Calculated properties

K2Hg3Cd3PoTe6 (space group P-6, #174) by r²SCAN+rVV10 -> density 6.52 g/cm³, energy above competing phases 52 meV/atom, cohesive energy 2.19 eV/atom, states at Fermi level 0.06 per eV per atom
CsK8Br (space group R3m, #160) by optB86b-vdW -> density 1.31 g/cm³, energy above competing phases 32 meV/atom, states at Fermi level 0.67 per eV per atom
K2NiF5 (space group Pnma) by r²SCAN+U -> density 3.41 g/cm³, energy above competing phases 15 meV/atom
Pt2ZnGa2Ge (space group Pnma, #62) by r²SCAN -> density 10.63 g/cm³, energy above competing phases 9 meV/atom, cohesive energy 4.24 eV/atom, states at Fermi level 0.36 per eV per atom
PtGa2O5 (space group C2/m) by r²SCAN -> density 7.06 g/cm³, energy above competing phases 22 meV/atom, cohesive energy 4.71 eV/atom
Ag3In8Ga (space group P422, #89) by GGA-PBEsol -> density 8.24 g/cm³, energy above competing phases 15 meV/atom, states at Fermi level 0.41 per eV per atom
Ba6IrPtBi (space group P312, #149) by r²SCAN+rVV10 -> density 5.67 g/cm³, cohesive energy 3.81 eV/atom, states at Fermi level 1.058 per eV per atom
MgTi3N4 (space group Cmmm, #65) by r²SCAN -> density 4.87 g/cm³, energy above competing phases -2 meV/atom, cohesive energy 6.13 eV/atom, states at Fermi level 0.31 per eV per atom
Fe2Pt2O7 (space group P2_1/c, #14) by r²SCAN+U -> density 8.64 g/cm³, energy above competing phases 16 meV/atom
MoTc6Ni (space group P-6m2, #187) by r²SCAN -> density 11.04 g/cm³, energy above competing phases 113 meV/atom, states at Fermi level 0.96 per eV per atom
Ta5Se8 (space group Pmma, #51) by r²SCAN+rVV10 -> density 9.51 g/cm³, energy above competing phases -12 meV/atom, cohesive energy 5.78 eV/atom, states at Fermi level 0.25 per eV per atom
Au2Zn3 (space group Fdd2) by r²SCAN+rVV10 -> density 12.95 g/cm³, energy above competing phases 36 meV/atom, cohesive energy 2.71 eV/atom, states at Fermi level 0.22 per eV per atom
PdHg (space group P63/mmc) by r²SCAN -> density 12.39 g/cm³, cohesive energy 2.33 eV/atom, states at Fermi level 0.309 per eV per atom; vs experiment: PdHg (potarite, tetragonal, P4/mmm): density = 15.09 g/cm³ (from X-ray cell)
LiSc2O3 (space group C2/m, #12) by r²SCAN -> density 3.84 g/cm³, energy above competing phases 85 meV/atom, cohesive energy 6.18 eV/atom, states at Fermi level 0.18 per eV per atom
LaRhWO6 (space group C2/m, #12) by r²SCAN+U -> density 7.34 g/cm³, energy above competing phases 59 meV/atom
CsYHf2Te6 (space group Cmc21) by r²SCAN+rVV10 -> density 5.37 g/cm³, energy above competing phases 25 meV/atom, cohesive energy 4.58 eV/atom
SiTe (space group Cmc21) by r²SCAN+D4 -> density 4.46 g/cm³, energy above competing phases 63 meV/atom
CaMn4O5 (space group P-1, #2) by r²SCAN+U -> density 4.92 g/cm³, energy above competing phases 10 meV/atom
Sr4V4O11 (space group Pm, #6) by r²SCAN+U -> density 5.13 g/cm³, energy above competing phases 31 meV/atom
Zr3Nb2Ge3 (space group P63/mcm) by r²SCAN -> density 7.56 g/cm³, cohesive energy 6.00 eV/atom, states at Fermi level 0.564 per eV per atom
Mg2Al3Si5 (space group P4/mmm, #123) by r²SCAN -> density 2.85 g/cm³, energy above competing phases 324 meV/atom, cohesive energy 3.49 eV/atom, states at Fermi level 0.39 per eV per atom
ordered ZnGeSb1.5As0.5 (space group C2, #5) by r²SCAN -> density 5.53 g/cm³, energy above competing phases 26 meV/atom, cohesive energy 2.72 eV/atom
Cs4Rb4Au7Br (space group P-43m, #215) by r²SCAN -> density 6.47 g/cm³, energy above competing phases 24 meV/atom
Mg2AlB4O (space group P-3m1, #164) by r²SCAN -> density 3.11 g/cm³, energy above competing phases 17 meV/atom, cohesive energy 5.19 eV/atom, states at Fermi level 0.07 per eV per atom
BaCd4Se2S3 (space group P-4m2, #115) by r²SCAN+rVV10 -> density 5.22 g/cm³, energy above competing phases 40 meV/atom, cohesive energy 3.28 eV/atom
Na4Ca4Mn8Sn3Sb5 (space group P4mm, #99) by r²SCAN -> density 4.62 g/cm³, energy above competing phases 24 meV/atom, cohesive energy 3.08 eV/atom, states at Fermi level 0.32 per eV per atom
ZrMoGe (space group Cmce) by r²SCAN -> density 8.12 g/cm³, energy above competing phases 35 meV/atom, cohesive energy 5.68 eV/atom, states at Fermi level 0.57 per eV per atom
Ti15MoN17Br15 (space group P4mm, #99) by r²SCAN -> density 3.60 g/cm³, energy above competing phases 72 meV/atom, cohesive energy 5.16 eV/atom
HgInPSe (space group R3m) by r²SCAN+rVV10 -> density 6.54 g/cm³, energy above competing phases 29 meV/atom, cohesive energy 2.72 eV/atom
K3InSb2 (space group Ibam, #72) by r²SCAN+rVV10 -> density 3.38 g/cm³, energy above competing phases -9 meV/atom, cohesive energy 2.40 eV/atom
Ba2Pb (space group P63/mmc) by HSE -> density 6.15 g/cm³, energy above competing phases 45 meV/atom
Mg3PN (space group R-3c, #167) by r²SCAN -> density 2.72 g/cm³, cohesive energy 3.55 eV/atom